First-principles data

[PBEsol] vacancy-ordered double perovskite Cs2PtCl6 (Fm-3m), (001) biaxial strain, ε = +0.75%: strain energy = 0.096 meV atom⁻¹, mean biaxial stress (tension positive) = 0.145 GPa